First-principles data

crystal; space group; system; functional; remark; defect concentration giving Δκ_L/κ_L,0 = −10% at 300 K [per cm³]; defect concentration giving Δκ_L/κ_L,0 = −50% at 300 K [per cm³]
ZnInGaO4; R3m; interstitial B, ordered model, charge +3, no free-carrier scattering, averaged over directions; PBEsol (partly with r2SCAN force constants) + T-matrix and Boltzmann transport; "the same calculation in r2SCAN missed its lab check on dopants that give free carriers; the defect's scattering is probably a little low; the real, disordered material conducts heat much less well"; 8.1e+18; 1.5e+20